Task: estimate the transition-state theory on optB88-vdW//r2SCAN+rVV10 result for the reaction SiMe3Cl → SiMe3* + Cl* (SiMe3Cl = chlorotrimethylsilane) on bare Mo(110) (1.12 nm² cell, gas at 10 Pa) (remark: r2SCAN+rVV10 missed its lab check on sticking probabilities).
Answer: activation energy of the reaction from the adsorbed state, from the local Arrhenius slope at 250 °C 0.40 eV, base-10 logarithm of the unimolecular rate constant from the adsorbed state in s⁻¹ at 250 °C 8.2, log10(k_−1/s⁻¹) for the reverse step at 250 °C -4.6 and log10 of the reactive sticking coefficient at 250 °C -1.1

Task: estimate the r2SCAN-D4/SMD//B3LYP-D4 result for the aqueous cleavage of the Sn-O bond of Sn(OH)3-OSn(OH)3 (a cluster model of SnO2) by water (2 further explicit waters, in pure water, hydrolysis) (remark: this method missed its lab check; the change with temperature is unreliable; rough, as its top isn't a saddle; the metal has fewer neighbors than in many solids, so may react far more easily than its film; the metal may hold too few waters; ωB97M-V's barriers on metals are below measured ones; forms with a further bridge, which can be much lower, were left out).
Answer: base-10 logarithm of the per-bond Eyring rate (s⁻¹) in neat water at 80 °C 6.7 and base-10 logarithm of the per-bond Eyring rate (s⁻¹) in neat water at 160 °C 7.7

Task: estimate the HSE06 on r2SCAN geometries result for an O atom (bonded to 1 In and 3 Zn; 2.78 Å from the defect) at an O vacancy holding one H (charge -1; as H on metal; the missing O was bonded to 3 In and 1 Zn; nearest metals In at 1.7 Å, In at 2.3 Å, In at 2.5 Å, In at 2.5 Å and Zn at 3.5 Å) in amorphous In-Zn-O with In:Zn = 1:1 (remark: such values missed their lab check; a learned potential made the glass; it may ionize in a larger cell; metals trap two of the electrons, and in HSE06 such forms are almost never as stable as charge +1).
Answer: C_Q(¹⁷O) -1.87 MHz

Task: estimate the r²SCAN result for Ni_i–N_Si in silicon (charge +1, Cs symmetry, local vibrational mode: the only one found about its light atoms) (remark: the structure may be metastable in r2SCAN; further local modes may be missing).
Answer: change in harmonic vibrational frequency on ¹⁵N labelling of the ¹⁴N atom of the defect -17.7 cm⁻¹

Q: What does scalar-relativistic r2SCAN give for the fluorine–iodine neutral-atom pair in isolation (lowest-energy state found, classical scattering from the repulsive branch, I incident on F at rest, as a function of laboratory energy) (remark: not checked against measurements)?
A: The nuclear stopping cross-section εn at an incident energy of 768 eV is 564 eV Å², the nuclear stopping cross-section εn at an incident energy of 2304 eV is 1050 eV Å², the nuclear stopping cross-section εn at an incident energy of 7680 eV is 1700 eV Å² and the nuclear stopping cross-section εn at an incident energy of 23039 eV is 2370 eV Å².

Task: estimate the PBEsol (partly with r2SCAN force constants) + T-matrix and Boltzmann transport result for Cr on Si's site in zinc-blende GeSi (F-43m) (ordered model, neutral, 2 unpaired electrons, 1e20 defects/cm³) (remark: the same calculation in r2SCAN missed its lab check; leaves out scattering by the defect's spin or reorientation; from a small supercell, whose images affect the defect strongly; the real, disordered material conducts heat much less well).
Answer: kL (T = 200 K) 63.6 W/(m K), kL (T = 400 K) 36.1 W/(m K) and kL (T = 600 K) 26.3 W/(m K)

Q: What does HSE06 on r2SCAN geometries give for a Zn atom (bonded to 4 O and 1 H; to 4 O without the defect; 2.23 Å from the defect) at an O vacancy holding one H (charge -1; as H on metal; the missing O was bonded to 1 In and 3 Zn; nearest metals Zn at 1.6 Å, Zn at 1.8 Å, In at 2.0 Å, Zn at 2.1 Å and Zn at 3.5 Å) in amorphous In-Ga-Zn oxide (In:Ga:Zn = 1:1:4) (remark: such values missed their lab check; a learned potential made the glass; it may ionize in a larger cell; metals trap two of the electrons, and in HSE06 such forms are almost never as stable as charge +1)?
A: The C_Q (e²qQ/h) of ⁶⁷Zn is -20.2 MHz.

Task: estimate the rev-vdW-DF2 result for RuH(PF3)2 on the (0001) surface of ruthenium (remark: a bond is so stretched that an adsorbate may be little more than its pieces; a ligand is bound by another atom than usual; some starts fell apart, so it may be short-lived).
Answer: shortest Ru-Ru bond length at the adsorbate/surface interface 2.38 Å, d_min(P–Ru), adsorbate P to surface Ru 2.19 Å, d_min(H–Ru), adsorbate H to surface Ru 1.85 Å, r_max(F–P), adsorbate-internal bonds 1.63 Å, d(Ru–P) in the adsorbate 2.21 Å and d(Ru–H) in the adsorbate 2.00 Å

Task: estimate the RPBE-D3//r2SCAN+rVV10 result for MgCp2 adsorbed on hydroxylated monoclinic ZrO2(-111), with 4.5 bridging OH per nm² (intact molecule, surface coverage 0.75 nm^-2) (remark: not checked against measurements; partly dissociated, with a bond stretched by over 18%; a bond of the surface opens).
Answer: adsorption energy, defined as E(adsorbate/surface) − E(surface) − E(free adsorbate) -1.54 eV

Task: estimate the r²SCAN result for a Ga atom (neighbours O at 1.83, 1.88 and 1.90 Å; H at 1.61 Å; nearest metal Zn at 2.86 Å; 1.61 Å from the defect) at an O vacancy holding one H (charge 0; as H on metal; the missing O was bonded to 2 Ga and 2 Zn; nearest metals Ga at 1.8 Å, Ga at 1.8 Å, Zn at 2.3 Å, Zn at 2.3 Å and Zn at 3.5 Å) in amorphous Ga-Zn oxide (Ga:Zn = 1:1) (remark: not checked against measurements; a learned potential made the glass; this method's Ga and In couplings were 30 to 70% too small in two measured radicals; the isotropic part lacks core polarization; this form is never the stable one in HSE06).
Answer: ⁶⁹Ga isotropic HFC constant -21.4 MHz, smallest-magnitude principal value of the ⁶⁹Ga hyperfine tensor -7.1 MHz, ⁶⁹Ga hyperfine tensor eigenvalue of second-largest magnitude -27.9 MHz and principal ⁶⁹Ga hyperfine coupling constant of largest magnitude -29.3 MHz

Q: What does rev-vdW-DF2 give for the reaction Ti(N(CH3)2)(NH2)(Cp)* → Ti(N(CH3)2)(Cp)* + NH2* on N/Ti-terminated TiN(100) (remark: this method missed its lab check)?
A: The energy barrier for the surface reaction from the adsorbed initial state is 1.39 eV.

Q: What does HSE06 give for N_O–C_O in α-quartz silica (P3221) (charge 0, spin 1/2, about C1 symmetry, nucleus: Si with 3 O at 1.61 to 1.63 Å and 1 N at 1.76 Å, 2.94 Å from the atom with the most spin)?
A: The Voronoi spin population of the atom is 0.015 electrons, the Ns↑ − Ns↓ in the atom's PAW sphere is 0.001 electrons, the net p-electron spin within the atom's projector augmented-wave sphere is 0.004 electrons and the integrated d spin density inside the atomic PAW sphere is 0.005 electrons.

Q: What does r²SCAN give for wurtzite AlN with Lu on 16.7% of the cation sites ((0001) film at -3% biaxial strain, one quasi-random Al40Lu8N48 cell) (remark: the same calculation in r2SCAN+rVV10 missed its lab check)?
A: The optical dielectric constant normal to the c-axis is 4.60 and the extraordinary component of the high-frequency dielectric tensor, E ∥ c is 4.80.

Task: estimate the r2SCAN ΔSCF result for an O atom (bonded to 1 W at 2.05 Å and 2 Zr at 2.14 to 2.19 Å; 2.6 Å from the defect's centre; 2.0 Å into the orthorhombic Hf0.5Zr0.5O2 from the electrode's outer plane that the polarization points towards) at H on O's site (1.1 Å outside the electrode's outer plane that the polarization points towards) in a stack of slab of orthorhombic Hf0.5Zr0.5O2 between the (001) faces of two tungsten electrodes, with a further 6.0 O atoms per square nanometre (remark: atoms' shifts narrowly missed their lab check; one small model of the interface; the stack has a lower, rebuilt form; includes a wider rearrangement of the stack; the shift's zero is unsure by a few tenths of an eV).
Answer: core-level O 1s binding-energy shift (relative to the mean line 3 to 5.5 Å from the metal in the orthorhombic Hf0.5Zr0.5O2 without the defect) -0.29 eV

Q: What does r²SCAN give for wurtzite-structure GaN containing 4.17 at.% zinc and 2.08 at.% tantalum relative to total cations (σ = 0, single SQS configuration, Ga45Zn2TaN48) (remark: not checked against measurements)?
A: The low-frequency dielectric constant for E ⊥ c, clamped cell is 9.92 and the ε33^S (static) is 11.12.

Q: What does LDA on PBEsol geometries give for randomly placed interstitial O atoms in tantalum (Im-3m) (defect-to-lattice-site ratio 12.0:100)?
A: The DOS at EF is 0.82 states/(eV atom).

Q: What does PBEsol + Boltzmann transport with electron-phonon scattering give for alpha-tantalum hemicarbide (remark: the same calculation in r2SCAN missed its lab check on Hall coefficients for a constant mean free path)?
A: The normal Hall coefficient at 295 K (low field along a, negative for n-type conduction) is -28.0 ×10⁻¹⁰ m³/C, the ordinary weak-field Hall coefficient at 295 K with the field along the c axis (negative for electron-like carriers) is -20.1 ×10⁻¹⁰ m³/C, the orientation-averaged normal Hall coefficient at 295 K (low field, negative for n-type conduction) is -25.4 ×10⁻¹⁰ m³/C and the lattice-scattering-limited Hall mobility at 295 K based on averages over directions is 180 cm²/(V s).

Q: What does r2SCAN with semicore states give for a Ga atom (bonded to 4 O at 1.82 to 1.89 Å) in amorphous oxide with a metal composition of In:Ga:Zn = 4:2:3 (non-defective cell, melt-quench realization 4) (remark: such values missed their lab check; a learned potential made the glass)?
A: The ⁷¹Ga quadrupole coupling constant (C_Q) is 10.9 MHz.

Task: estimate the r2SCAN ΔSCF result for an O atom (neighbours Zn at 1.94 Å (which has 4 O), Zn at 1.95 Å (4 O), Zn at 2.06 Å (5 O), In at 2.51 Å (6 O); 3.32 Å from the defect) at an O vacancy (charge 0; the missing O was bonded to 2 In and 2 Zn; nearest metals In at 1.7 Å, Zn at 1.8 Å, In at 2.4 Å, Ga at 3.0 Å and Zn at 3.5 Å) in InGaZnO4 (amorphous) (remark: not checked against measurements; a learned potential made the glass; includes a lasting rearrangement of the glass).
Answer: O 1s core-level binding energy shift relative to the O average in the defect-free film -0.70 eV

Task: estimate the r2SCAN ΔSCF on r2SCAN+rVV10 geometries result for a surface Hf atom (bonded to 6 O, and to F of the adsorbate; 0.8 Å below the adsorbate-free surface's top heavy atom) beside the adsorbed product of the step MoF6 → MoF5* + F* on bare, unpassivated (-111) surface of the monoclinic polymorph of HfO2 (coverage = 0.76/nm2) (remark: its lab check passed, but had no case like this; its calibration, in a metal, may not carry over; the product may have lower forms; less sure for a transition metal in a compound).
Answer: EB(Hf 4f7/2) (adsorbate-free surface E_vac = 0, calibrated to one experimental line) 21.70 eV

Q: What does PBEsol give for polar orthorhombic (Pca21) ZrO2 with Y on 12.5% of the cation sites and compensating vacancies on 3.12% of the O sites, with the dopants filling adjacent cation planes in turn, normal to the polar phase's b axis (zero stress, Zr28Y4O62 supercell, homogeneous polarization switching via the tetragonal phase) (remark: the same calculation in r2SCAN+rVV10 missed its lab check; the polar phase is strongly distorted; includes an atom's hop to another site; real films switch at far lower fields)?
A: The intrinsic switching field from the maximum slope of the energy path, forward is 4.8 MV/cm and the intrinsic Ec from the steepest slope of the path (backward) is 5.4 MV/cm.

Q: What does RPBE//rev-vdW-DF2 give for the dissociation of adsorbed CHCHC into adsorbed C2H2 and adsorbed atomic carbon on the Si-terminated (111) surface of C54 TiSi2 (remark: not checked against measurements; the surface itself rearranges)?
A: The reaction energy at infinite separation of the adsorbed species is -0.13 eV.

Task: estimate the HSE06 result for an O vacancy with one H inside, in amorphous InGaO (cation ratio In:Ga = 3:1) (3 In and 1 Ga in the site's coordination shell, average of 6 such sites, electron chemical potential at the CBM, atomic references ½O2 and ½H2) (remark: a learned potential made the glass; not checked against measurements; some of its traps are shallow in r2SCAN, and may ionise in a larger cell).
Answer: E_f (q = -1) 4.85 eV

Task: estimate the LDA result for 2L-SnS2 (antiparallel, AbC AcB → AbC BaC sliding) (anion positions in capital letters, lowest atomic plane first) (remark: the same calculation in r2SCAN+rVV10 missed its lab check).
Answer: width of a shear stacking boundary according to the Frenkel-Kontorova model 3.21 nm